Computed values

compound  symmetry  method  remark  enthalpy of mixing ΔH_mix from the C2/m end members Ba₄Mg₂P₃Cl₃ and Sr₄Mg₂P₃Cl₃ [meV per atom]
Ba2Sr2Mg2P3Cl3  Cm  PW91  doubtful: it includes the strain energy of another functional's geometry  1.661
BaSr3Mg2P3Cl3  Cm  PBEsol  doubtful: the cell and its end members may not have kept one structure  -8.537